Calculated properties

r2SCAN+rVV10 run on CaLa3Sb4 in #221 finished: partial DOS of Ca 3d states at EF per eV and Ca atom = 0.25, partial DOS of La 5d states at EF per eV and La atom = 0.24, partial DOS of La 4f states at EF per eV and La atom = 0.10, partial DOS of Sb 5s states at EF per eV and Sb atom = 0.003, partial DOS of Sb 5p states at EF per eV and Sb atom = 0.84
DFT-r2SCAN run on MnPd4Sb in #12 finished: partial DOS of Mn 3d states at EF per eV and Mn atom = 0.25, partial DOS of Pd 4d states at EF per eV and Pd atom = 0.31, partial DOS of Sb 5s states at EF per eV and Sb atom = 0.098, partial DOS of Sb 5p states at EF per eV and Sb atom = 0.52
DFT-r2SCAN run on V3W4Mo in P4/mmm finished: partial DOS of V 3d states at EF per eV and V atom = 0.56, partial DOS of W 5d states at EF per eV and W atom = 0.36, partial DOS of Mo 4d states at EF per eV and Mo atom = 0.27
DFT-r2SCAN run on In4Pt3RhSr2 in #115 finished: partial DOS of Sr 4d states at EF per eV and Sr atom = 0.33, partial DOS of Rh 4d states at EF per eV and Rh atom = 0.36, partial DOS of Pt 5d states at EF per eV and Pt atom = 0.20, partial DOS of In 5s states at EF per eV and In atom = 0.069, partial DOS of In 5p states at EF per eV and In atom = 0.44